Calculated properties

compound & symmetry & case & functional & remark & result \\
\hline
MgBePb2As4 & I-4 & - & hybrid DFT (HSE06) & - & m$_{e}$* 0.04 m0 \\
antiperovskite Er3InC & Pm-3m & - & DFT (r2SCAN) & not the ground state & electronic DOS in a window of about ±0.2 eV centered on the Fermi energy 1.567 states/eV per atom; electron spin polarization in an energy window around E$_{F}$ -92.96 %; max. atomic spin moment m$_{s}$ 2.886 Bohr magnetons \\
BaIn2P2 & R-3m & - & DFT (r2SCAN) & - & E$_{f}$ -0.77 eV per atom \\
ICl$_{3}$ & P-1, #2 & P = 4 GPa & r²SCAN+D3(BJ) & - & calculated bandgap 1.58 eV \\